First-principles data

At the PBE0-D3(BJ)//ωB97X-D3(BJ) level, gaseous MoClBr4⁺ (singlet, cation of: tetrabromochloromolybdenum) (remark: a ground state's spin is unsure) shows a relative electronic energy of the triplet (singlet = 0) of 0.26 eV.

According to B2GP-PLYP-D3(BJ)//ωB97X-D3(BJ), gaseous RuCl2Br2 (name: dibromodichlororuthenium) has a relative electronic energy of the triplet (singlet = 0) of 0.32 eV and a singlet → quintet electronic energy change ΔE of 0.33 eV.

At the B2GP-PLYP-D3(BJ)//ωB97X-D3(BJ) level, gaseous RuOF2 (name: difluorooxoruthenium) shows a relative electronic energy of the triplet (singlet = 0) of 0.21 eV.

At the r²SCAN-D4//ωB97X-D3(BJ) level, gaseous RuCl3Br (name: bromotrichlororuthenium) (remark: a ground state's spin is unsure) shows a relative electronic energy of the triplet (singlet = 0) of 0.17 eV and a singlet → quintet electronic energy change ΔE of -0.02 eV.

At the r²SCAN-D4//ωB97X-D3(BJ) level, gaseous MoBr2(CO)3 (name: dibromotricarbonylmolybdenum) (remark: a ground state's spin is unsure) shows a relative electronic energy of the triplet (singlet = 0) of 0.13 eV.

At the PBE0-D3(BJ)//ωB97X-D3(BJ) level, gaseous Ru(CO)2 (name: dicarbonylruthenium) shows a relative electronic energy of the triplet (singlet = 0) of 0.15 eV.

At the r²SCAN-D4//ωB97X-D3(BJ) level, gaseous NCl2⁺ (singlet, cation of: nitrogen dichloride) shows a relative electronic energy of the triplet (singlet = 0) of 0.37 eV.

At the PBE0-D3(BJ)//ωB97X-D3(BJ) level, gaseous HfCp(OMe) (name: (cyclopentadienyl)(methoxo)hafnium) shows a relative electronic energy of the triplet (singlet = 0) of 0.11 eV.

According to r²SCAN-D4//ωB97X-D3(BJ), gaseous Hf(MeCp)Me (name: methyl(methylcyclopentadienyl)hafnium) has a relative electronic energy of the triplet (singlet = 0) of -0.01 eV.

According to B2GP-PLYP-D3(BJ)//ωB97X-D3(BJ), gaseous Pd(O2CH)⁻ (singlet, rearranged, anion of: (formato)palladium) has a relative electronic energy of the triplet (singlet = 0) of 0.67 eV.

According to B2GP-PLYP-D3(BJ)//ωB97X-D3(BJ), gaseous OsO (name: osmium monoxide) (remark: a ground state's spin is unsure; lacks the spin-orbit correction) has a relative electronic energy of the triplet (singlet = 0) of -0.03 eV and a singlet → quintet electronic energy change ΔE of 0.04 eV.

According to B2GP-PLYP-D3(BJ)//ωB97X-D3(BJ), gaseous MoCp(OH)2⁺ (singlet, cation of: (cyclopentadienyl)dihydroxomolybdenum) (remark: a ground state's spin is unsure) has a relative electronic energy of the triplet (singlet = 0) of 0.20 eV.

According to PBE0-D3(BJ)//ωB97X-D3(BJ), gaseous Mo(CO)(NO)⁻ (singlet, anion of: carbonyl(nitrosyl)molybdenum) (remark: the triplet is spin-contaminated, so the true gap may differ much) has a relative electronic energy of the triplet (singlet = 0) of 0.21 eV.

According to r²SCAN-D4//ωB97X-D3(BJ), gaseous IrMeCl3⁻ (singlet, anion of: trichloro(methyl)iridium) (remark: a ground state's spin is unsure) has a relative electronic energy of the triplet (singlet = 0) of -0.10 eV.

According to ωB97M-V//ωB97X-D3(BJ), gaseous AsFBr⁻ (singlet, anion of: bromofluoroarsenic) (remark: a ground state's spin is unsure) has a relative electronic energy of the triplet (singlet = 0) of 0.10 eV.

At the ωB97M-V//ωB97X-D3(BJ) level, gaseous Zr(NMe2)(OH) (name: (dimethylamido)(hydroxo)zirconium) (remark: a ground state's spin is unsure; spin-contaminated) shows a relative electronic energy of the triplet (singlet = 0) of 0.11 eV.

At the ωB97M-V//ωB97X-D3(BJ) level, gaseous TaMe3 (name: trimethyltantalum) (remark: a ground state's spin is unsure; spin-contaminated) shows a relative electronic energy of the triplet (singlet = 0) of 0.10 eV.

At the ωB97M-V//ωB97X-D3(BJ) level, gaseous Rh(Me-amd) (name: (N,N'-dimethylacetamidinato)rhodium) (remark: a ground state's spin is unsure) shows a relative electronic energy of the triplet (singlet = 0) of 0.06 eV.

According to r²SCAN-D4//ωB97X-D3(BJ), gaseous LaCl2⁻ (singlet, anion of: lanthanum dichloride) has a relative electronic energy of the triplet (singlet = 0) of 0.14 eV.

According to B2GP-PLYP-D3(BJ)//ωB97X-D3(BJ), gaseous HfH2 (name: hafnium dihydride) has a relative electronic energy of the triplet (singlet = 0) of 0.23 eV.

At the PBE0-D3(BJ)//ωB97X-D3(BJ) level, gaseous AsO2⁺ (singlet, cation of: arsenic dioxide) shows a relative electronic energy of the triplet (singlet = 0) of 0.37 eV.

At the B2GP-PLYP-D3(BJ)//ωB97X-D3(BJ) level, gaseous Ti(C5Me5)(OMe)2⁻ (singlet, anion of: dimethoxo(pentamethylcyclopentadienyl)titanium) (remark: a ground state's spin is unsure; more diffuse functions might bind the anion more; the ion is at best metastable) shows a relative electronic energy of the triplet (singlet = 0) of 0.23 eV.

At the PBE0-D3(BJ)//ωB97X-D3(BJ) level, gaseous Zr(MeCp)2Me⁻ (singlet, anion of: methylbis(methylcyclopentadienyl)zirconium) (remark: a ground state's spin is unsure) shows a relative electronic energy of the triplet (singlet = 0) of 0.00 eV.

At the r²SCAN-D4//ωB97X-D3(BJ) level, gaseous HfI2 (name: hafnium diiodide) shows a relative electronic energy of the triplet (singlet = 0) of 0.11 eV.

According to PBE0-D3(BJ)//ωB97X-D3(BJ), gaseous Rh(C2H4)(CO)⁺ (singlet, cation of: carbonyl(ethylene)rhodium) (remark: a ground state's spin is unsure) has a relative electronic energy of the triplet (singlet = 0) of 0.24 eV.

According to ωB97M-V//ωB97X-D3(BJ), gaseous HfH2F⁻ (singlet, anion of: fluorodihydridohafnium) has a relative electronic energy of the triplet (singlet = 0) of 0.32 eV.

According to r²SCAN-D4//ωB97X-D3(BJ), gaseous Ir(iPr-amd) (name: (N,N'-diisopropylacetamidinato)iridium) has a relative electronic energy of the triplet (singlet = 0) of 0.23 eV.

At the B2GP-PLYP-D3(BJ)//ωB97X-D3(BJ) level, gaseous Sc(OH) (name: hydroxoscandium) shows a relative electronic energy of the triplet (singlet = 0) of 0.33 eV.

At the r²SCAN-D4//ωB97X-D3(BJ) level, gaseous Ta(NEt2)3 (name: tris(diethylamido)tantalum) shows a relative electronic energy of the triplet (singlet = 0) of 0.14 eV.

At the B2GP-PLYP-D3(BJ)//ωB97X-D3(BJ) level, gaseous Hf(OMe)⁺ (singlet, cation of: methoxohafnium) shows a relative electronic energy of the triplet (singlet = 0) of 0.54 eV.

According to PBE0-D3(BJ)//ωB97X-D3(BJ), gaseous PtCl3⁺ (singlet, cation of: platinum trichloride) has a relative electronic energy of the triplet (singlet = 0) of 0.12 eV.

According to ωB97M-V//ωB97X-D3(BJ), gaseous Pd(hfac)⁺ (singlet, cation of: (hexafluoroacetylacetonato)palladium) has a relative electronic energy of the triplet (singlet = 0) of 0.17 eV.